crystal & space group & case & method & remark & result \\
\hline
4H-SiC & - & F incorporated on the C sublattice (F_C), 4H polytype, charge +2, spin 1/2, on the quasi-cubic site of C, about Cs symmetry, nucleus: Si with 4 C at 1.88 to 1.92 Å, 2.9 Å from the atom with the most spin, mean of 2 alike & DFT-HSE06 & this charge is never the stable one & integrated spin magnetization in the atom's Voronoi volume 0.010 electrons; net s-electron spin within the atom's projector augmented-wave sphere 0.002 electrons; integrated p spin density inside the atomic PAW sphere 0.001 electrons; integrated d spin density inside the atomic PAW sphere 0.002 electrons \\
HfSi & Pnma & native Hf interstitial (Hfᵢ) & RPBE + transition-state theory with r²SCAN vibrations & the same calculation in r2SCAN missed its lab check on diffusion in compounds; its lowest form is Hf on Si's site plus Si interstitial; a lower path may exist & log10(D_defect,c / cm² s⁻¹) at 300 °C -18.7 \\
amorphous InGaZnO4 of low density (5.24 g/cm³) & - & O atom (bonded to 1 Ga and 3 Zn; 3.09 Å from the defect) at an O vacancy (charge +2; the missing O was bonded to 1 In, 1 Ga and 1 Zn; nearest metals In at 2.2 Å, Zn at 2.7 Å, Ga at 2.8 Å, Zn at 3.0 Å and Zn at 3.2 Å) & DFT-r2SCAN & such values missed their lab check; a learned potential made the glass & ¹⁷O quadrupole coupling C_Q (eQV_zz/h) 1.86 MHz; asymmetry parameter of the nuclear quadrupole interaction 0.86 \\
surface-bound HBr on (210)-oriented TiSi (silicon termination, axial lengths b < c < a) & - & - & detailed balance with unit sticking on rev-vdW-DF2 & this method missed its lab check on binding energies & log₁₀ of the desorption rate coefficient in s⁻¹ at 200 °C 9.5; log₁₀ of the desorption rate coefficient in s⁻¹ at 300 °C 10.3; log₁₀ of the desorption rate coefficient in s⁻¹ at 400 °C 10.9 \\
bare Co(0001) surface & - & tetrakis(dimethylamido)molybdenum adsorbed, 0.84 nm² cell, gas at 10 Pa & transition-state theory on rev-vdW-DF2//r²SCAN+rVV10 & this method missed its lab check on desorption; crowded by its periodic images & log10 of the equilibrium fractional coverage by the intact molecule at 250 °C, ignoring reactions 0.0 \\
polar orthorhombic (Pca21) ZrO₂ with Sc on 6.25% of the cation sites and F on 3.12% of the anion sites & - & stress-free, one quasi-random Zr30Sc2O62F2 cell & r²SCAN+rVV10 & - & cell volume divided by the number of cation sites 33.87 Å³; mean anion polar displacement (fluorite reference) 0.286 Å \\
bare monoclinic WO3(001) & - & ordered monolayer of the thiol C6H5F9S (R-SH → RS* + H*, R = 1H,1H,2H,2H-perfluorohexyl, H* on a surface anion), 3.69 molecules per nm², 2 per cell & BEEF-vdW on rev-vdW-DF2 geometries & this kind of calculation missed its lab check; such changes were mostly too negative; protons moved, so the layer isn't quite the equation's product & coating-induced work function change Δφ from the vacuum level shift under flat-band conditions -0.53 eV \\
gaseous SiH3F & - & - & PBE0-D3(BJ) & - & permanent electric dipole moment 1.30 D; energy of the highest occupied molecular orbital -9.79 eV; calculated E_gap (HOMO-LUMO) 9.32 eV; zero-point vibrational energy 71.4 kJ/mol; standard molar entropy S°_m(298 K) 239 J/(mol K); strongest infrared absorption peak, harmonic wavenumber 2250 cm⁻¹ \\
P at the Σ9 (114)[1-10] symmetric tilt grain boundary in bcc Mo & - & substituting for Mo, 2.37 solute atoms per nm² & PBEsol + Landauer transport & the same calculation in r2SCAN missed its lab check on pure metals' clean boundaries; the functionals differ widely on the added resistance; may not be converged & ΔRA relative to the clean boundary -0.005 fΩ m²; RA product 0.834 fΩ m²; mean reflection coefficient for electrons 51.4 %; conductance per area from the Landauer formula 0.6161 ×10¹⁵ S/m² \\
Al(CH₃)₃(ads) on NiAl(110) with Al/Ni termination & - & - & rev-vdW-DF2 & this method missed its lab check & adsorption energy (negative values indicate binding) -0.91 eV; E_form (ref. Al(s), CH₄(g), H₂(g)) 1.10 eV \\
splitting of RuH(PF₃)* into RuH* and PF₃* on the RuAl(100) surface with aluminum as the outermost layer & - & - & rev-vdW-DF2 & - & breaking Ru-P bond distance at the TS 3.64 Å; rigid-slab imaginary frequency at the first-order saddle point, given as a positive number 50 cm⁻¹; Q_ads^TS (Bader, net) -2.17 e; ZPE difference between transition state and initial state -0.05 eV \\
polar Pca2₁ phase of Hf₀.₅Zr₀.₅O₂ with 6.25 cat.% Gd and compensating vacancies on 1.56% of O sites & - & (111) film at -3% biaxial strain, one quasi-random Hf15Zr15Gd2O63 cell, uniform polarization reversal with oxygen crossing the cation planes, through Pbcm & HSE06 on r²SCAN+rVV10 geometries & 4f levels left out & calculated E_g (at the transition state) 4.92 eV \\
rhombohedral LaAlO₃ & - & H diffusing interstitially, path: the lowest for long-range travel within one plane, charge -1 & DFT-r2SCAN & rough, as the host's stress is far from linear; a rival form or path lies close; not checked against measurements & activation energy for migration under hydrostatic strain, volume change -1.5% 1.213 eV; activation energy for migration under hydrostatic strain, volume change +1.5% 0.986 eV; activation energy for migration under +2% biaxial strain in the (001) plane 0.553 eV; E_m under [100] uniaxial stress at -1% strain (most favourable orientation) 1.116 eV \\
amorphous In-Ga-Zn oxide (In:Ga:Zn = 10:1:1) & - & Ga atom (bonded to 6 O; 2.61 Å from the defect) at interstitial H (charge -1; as a hydroxyl; nearest metals In at 2.6 Å, Ga at 2.6 Å, Ga at 2.8 Å, In at 2.8 Å and In at 3.1 Å) & HSE06 on r²SCAN geometries & such values missed their lab check; a learned potential made the glass; it may ionize in a larger cell; metals trap two of the electrons, and in HSE06 such forms are almost never as stable as charge +1; includes a lasting rearrangement of the glass; the sign means little, as η is near 1 & ⁷¹Ga quadrupole coupling C_Q (eQV_zz/h) -11.0 MHz \\
gas-phase reaction AsH2(iBu) → AsH + isobutane & - & - & PBE0-D3(BJ) & - & magnitude of the imaginary vibrational frequency at the first-order saddle point 347 cm⁻¹; transition-state As-H bond length (bond being broken) 1.645 Å; transition-state As-C bond length (bond being broken) 2.342 Å; d(C-H) of the forming bond in the transition state 1.288 Å \\
WO₂Cl(a) → WO₂(a) + Cl(a) on the W(110) facet & - & - & optB88-vdW//rev-vdW-DF2 & this method puts whole depositions too far uphill & Δ_rE for separately adsorbed species -0.50 eV \\
the gas-phase dissociative ionization e⁻ + GeCl3(O2CH) → GeCl2(O2CH) + Cl⁺ + 2 e⁻ & - & - & ωB97M-V//ωB97X-D3(BJ) & not checked against measurements & thermochemical threshold at 0 K 16.76 eV \\
SiO₂ on a 4H-SiC(112̄0) substrate & - & added C atom (bonded to 1 O at 1.13 Å and 1 C at 1.35 Å with an angle of 170°; 0.7 Å into the amorphous SiO2 from the interface) at interstitial C (charge +2; 0.7 Å into the amorphous SiO2 from the interface) in a stack & DFT-HSE06 & one small model of the interface; atoms move off their sites & IAO-derived net atomic charge q(C) in the ground state 0.56 e \\
SiCl(CH₃)₂(a) → Si(CH₃)₂(a) + Cl(a) on the Ru(0001) facet & - & - & harmonic transition-state theory on r²SCAN+rVV10//rev-vdW-DF2 & the same calculation in rev-vdW-DF2 missed its lab check on barriers & log10 k_fwd (s⁻¹) at 200 °C 13.0; log10 k_fwd (s⁻¹) at 300 °C 13.0; log10 k_fwd (s⁻¹) at 400 °C 13.0; log₁₀(k_−1/s⁻¹), reverse step, per site with θ = 1 for each reacting adsorbate, T = 300 °C 6.1 \\
amorphous In-Ga-Zn oxide (In:Ga:Zn = 2:2:1) & - & O atom (bonded to 2 In and 1 Ga; 2.88 Å from the defect) at interstitial H (charge +1; as a hydroxyl; nearest metals Ga at 2.4 Å, In at 2.5 Å, Ga at 2.7 Å, Ga at 2.8 Å and In at 3.2 Å) & HSE06 on r²SCAN geometries & such values missed their lab check; a learned potential made the glass & ¹⁷O quadrupole coupling C_Q (eQV_zz/h) 5.50 MHz \\
gas-phase dissociation Co(CO)(NO)(CNMe) → Co(NO)(CNMe) + CO & - & CNMe: methyl isocyanide & B2GP-PLYP-D3(BJ)//ωB97X-D3(BJ) & not checked against measurements & dissociation energy at 0 K 1.43 eV \\
V_OH defect (one H inside an O vacancy) in a-In-Ga-Zn-O with In:Ga:Zn = 2:1:3 & - & mean over sites & HISS + transition-state theory with r²SCAN prefactors & a learned potential made the glass; not checked against measurements; in r2SCAN it would probably ionise first at some sites & log10 rate constant (s⁻¹) at 100 °C for M–H → M′–H transfer over the lowest barrier, q = +1 -12.2; log10 rate constant (s⁻¹) at 250 °C for M–H → M′–H transfer over the lowest barrier, q = +1 -4.9; log10 rate constant (s⁻¹) at 400 °C for M–H → M′–H transfer over the lowest barrier, q = +1 -0.9 \\
a-Si₃N₄ with 4.3 NH₂/nm² and 4.3 NH/nm² & - & tetrakis(dimethylamido)hafnium adsorbed on a full inhibitor layer of butanoic acid (bound by nPrCOOH + NH2* → C4H7O2* + NH3; 4.3 per nm²), less one molecule per cell,, 1.16 nm² cell & transition-state theory on ωB97M-V//r²SCAN+rVV10 & not checked against measurements; one patch of a glass that a learned potential made; the slab has a lower form; with estimated vibrations & E_a(molecular desorption, 250 °C) in the Arrhenius rate law 0.72 eV; base-10 logarithm of the rate constant for desorption of the intact molecule in s⁻¹ at 150 °C 10.5; base-10 logarithm of the rate constant for desorption of the intact molecule in s⁻¹ at 250 °C 12.2 \\
gas-phase reaction SiCl3OCH(CH3)2 → CH3CHCH2 + SiCl3OH & - & - & RPBE//PBE0-D3(BJ) & not checked against measurements & reaction enthalpy at 298 K 30.1 kJ/mol \\